Computed values

2H Cu3Al martensite, (1 0 0) face; DFT-r2SCAN; surface energy: 1.52 J/m2
nickel germanide (Ni5Ge3) in No. 139; DFT-r2SCAN; net magnetic moment: 0.00 μB/atom